Q: What does r2SCAN+rVV10 give for the reaction RuO4 → RuO3* + O* (opening one of the surface's Si-Si bonds, with one of its O inserted into a bond of the surface) on Cl-terminated Si(100)-(2×1), one Cl per surface dimer atom (1.18 nm² periodic slab model) (remark: a structure isn't fully relaxed)?
A: The lower bound on the transition state's imaginary frequency is 119 cm-1 and the zero-point correction to the transition-state energy (relative to the separated reactants) is 0.02 eV.

Task: estimate the r2SCAN+rVV10 result for the reaction MoCl5 → MoCl4* + Cl* on bare Ru(101̄0) surface (0.92 nm² periodic slab model) (remark: r2SCAN+rVV10's magnetism here may be an artefact).
Answer: lower bound on the transition state's imaginary frequency 92 cm-1 and zero-point correction to the transition-state energy (relative to the separated reactants) 0.02 eV